Crystal, Symmetry, Method, Valence-band-edge weight projected onto antimony s orbitals [%]
CsSb3F10, C2/m, r2SCAN+rVV10, 42
O6 Sb2 W1, P21/c, r2SCAN+D4, 24